Computed values

Calculations on the V_Au (q = 0) defect (next to 8 Au and 4 Nb) in NbAu₄Ag (space group P4/mmm) (24-atom host supercell, chemical potentials taken from the elemental phases) with MACE-MPA-0 (machine-learned potential) yield a formation energy of 1.42 eV. Calculations on the (1 1 0) ordered Zr₀.₈Ti₀.₂C surface (space group I4/mmm) (film 4.6 angstroms in thickness) with DFT-HSE06 (remark: doubtful: it includes the strain energy of another functional's geometry) yield a surface formation energy of 1.69 J/m². With TM, we obtain for a neutral Ge-on-Hf antisite in Hf2GeSb (space group P63/mmc) (32-atom cell, from the pure elements) (remark: doubtful: it includes the strain energy of another functional's geometry) a formation energy of 3.08 eV. With GAM, we obtain for the Bi_Sn defect in Pd₃Sn₂S₂ (space group I2₁3) (1 out of 8) a substitutional energy of 0.09 eV. With DFT-PBEsol, we obtain for Bi substituting for Sb in La5Ir2Sb (space group Fmmm) (1 in 4) an a of 11.40 Å, a unit-cell parameter b of 11.40 Å, a c-axis length of 13.72 Å, a mean dopant-site bond length (CN = 10) of 3.443 Å and an atomic volume change ΔΩ/Ω0 of 0.614 %. With DFT-HSE06, we obtain for the (010) surface of Zr3Ti2N5 (space group Immm) (4.4 Å film) a calculated band gap Eg of 0.00 eV. Calculations on In₂BP₃ (space group I4̄m2) with r2SCAN+D3(BJ) (remark: doubtful: it includes the strain energy of another functional's geometry) yield a formation energy per atom of -0.04 eV per atom. With HSE12s, we obtain for SrSiO₃ (space group Pna2₁) a calculated smallest direct gap of 6.323 eV. With DFT (LDA), we obtain for Bi substituting for As (site 2 of 2) in Ga7P3As4 (space group R3) (1 in 8) (remark: doubtful: it includes the strain energy of another functional's geometry) a substitutional energy of 1.09 eV. Calculations on a neutral Si-on-Pd antisite (3-fold site) in Ru3PtPd2Si3 (space group Pm) (36-atom cell) with r2SCAN+SOC (remark: doubtful: the cell, or its vacuum, may be too small for this result) yield an electronic DOS in a window of about ±0.4 eV centered on the Fermi energy of 0.599 states/eV per atom. Calculations on Cd₂Au₂InSn (space group P4̄m2) with PET-OMat-S (machine-learned potential) yield a mixing energy relative to CdAuSn and CdAuIn in the F4̄3m structure of 2.259 meV per atom. With DFT-r2SCAN, we obtain for In₇RuSb₈ (space group P4̄m2) (pair in the far arrangement) a closest separation of the Ru atom pair of 6.379 Å.